HfTiSi4 (space group Amm2); PBEsol; mean density of states in a window of roughly ±0.2 eV centred on E_F 0.240 states/eV per atom